Computed values

compound; symmetry; case; method; remark; result
magnesium oxide (MgO); Fm3̄m, no. 225; point defect B_Mg, total magnetization (μB): 0 for q = +1, 1 for q = 0; HSE06 + one-dimensional multiphonon theory; "from an extrapolated curve; near or past the s-wave limit, so it only shows fast capture; such values missed their lab check badly, and real capture can be far faster"; "direct nonradiative multiphonon electron capture cross section at T = 300 K, initial charge state +1 4.1e-14 cm²; direct nonradiative multiphonon electron capture cross section at T = 150 K, initial charge state +1 5.6e-14 cm²; direct nonradiative multiphonon electron capture cross section at T = 450 K, initial charge state +1 4.8e-14 cm²; nonradiative electron capture coefficient at 300 K, direct multiphonon emission, for a center initially in charge state +1 8.1e-07 cm³/s; apparent activation energy for thermally activated electron capture, from σn(T) near 300 K, capture at charge +1 0.00 eV"
c-silicon; -; Pt_Si–Se_Si complex, total magnetization (μB): 1 for q = +1, 2 for q = 0; r2SCAN + one-dimensional multiphonon theory with HSE06 coupling; "the spin is unsure; from an extrapolated curve; other routes probably dominate; such values missed their lab check badly, and real capture can be far faster"; "direct nonradiative multiphonon electron capture cross section at T = 300 K, initial charge state +1 1.8e-15 cm²; direct multiphonon hole capture cross-section at 300 K, charge state 0 7.7e-24 cm²"
monoclinic HfO2; P21/c; vacancy of Hf next to interstitial H, net spin 1 μB at charge -2 and 0 μB at charge -3; DD-r2SCAN + one-dimensional multiphonon theory with HSE06 coupling; "one charge is never the lowest (negative U); the carrier changes its orbital on the way; the host also self-traps holes; from an extrapolated curve; near or past the s-wave limit, so it only shows fast capture; depends on where the coupling is taken; such values missed their lab check badly, and real capture can be far faster"; direct multiphonon hole capture cross-section at 300 K, charge state -3 9.7e-14 cm²
HfZrO4; Pc; Mg on Hf's site next to interstitial H, net spin 1 μB at charge 0 and 0 μB at charge -1, in a metastable form at charge 0; HISS + one-dimensional multiphonon theory with HSE06 coupling; "one charge is never the lowest (negative U); the carrier changes its orbital on the way; the host also self-traps holes; from an extrapolated curve; near or past the s-wave limit, so it only shows fast capture; such values missed their lab check badly, and real capture can be far faster"; direct multiphonon hole capture cross-section at 300 K, charge state -1 1.3e-13 cm²
bixbyite In2O3; Ia-3; Mg on In's site, on the In site with 6 O neighbours at a mean 2.19 Å, net spin 1 μB at charge 0 and 0 μB at charge -1, in a metastable form at charge -1; HISS + one-dimensional multiphonon theory with HSE06 coupling; "the same atoms are lower as another defect; the carrier changes its orbital on the way; the host also self-traps holes; from an extrapolated curve; near or past the s-wave limit, so it only shows fast capture; such values missed their lab check badly, and real capture can be far faster"; direct multiphonon hole capture cross-section at 300 K, charge state -1 2.8e-13 cm²
α-alumina; -; point defect Nb_Al, total magnetization (μB): 1 for q = +1, 2 for q = 0; HSE06 + one-dimensional multiphonon theory; "other routes probably dominate; such values missed their lab check badly, and real capture can be far faster"; "direct nonradiative multiphonon electron capture cross section at T = 300 K, initial charge state +1 4.8e-22 cm²; direct nonradiative multiphonon electron capture cross section at T = 150 K, initial charge state +1 5.1e-22 cm²; direct nonradiative multiphonon electron capture cross section at T = 450 K, initial charge state +1 1.1e-21 cm²; nonradiative electron capture coefficient at 300 K, direct multiphonon emission, for a center initially in charge state +1 9.1e-15 cm³/s; apparent activation energy for thermally activated electron capture, from σn(T) near 300 K, capture at charge +1 0.03 eV"
2H-aluminum nitride; -; point defect Cl_N, total spin moment of 1 μB in the +1 charge state and 0 μB in the 0 charge state, with a metastable structure in the 0 charge state; DD-r2SCAN + one-dimensional multiphonon theory with HSE06 coupling; "near or past the s-wave limit, so it only shows fast capture; such values missed their lab check badly, and real capture can be far faster"; direct nonradiative multiphonon electron capture cross section at T = 300 K, initial charge state +1 1.2e-12 cm²
boron nitride (BN); F4̄3m, no. 216; point defect C_N, total magnetization (μB): 1 for q = 0, 0 for q = -1; HSE06 + one-dimensional multiphonon theory; "from an extrapolated curve; near or past the s-wave limit, so it only shows fast capture; such values missed their lab check badly, and real capture can be far faster"; "direct multiphonon hole capture cross-section at 300 K, charge state -1 5.1e-13 cm²; direct multiphonon hole capture cross-section at 150 K, charge state -1 1e-12 cm²; direct multiphonon hole capture cross-section at 450 K, charge state -1 3.5e-13 cm²; hole capture coefficient Cp at 300 K by direct multiphonon capture, initial charge state -1 5.9e-06 cm³/s; Ea(σp) near 300 K, q = -1 before capture -0.03 eV"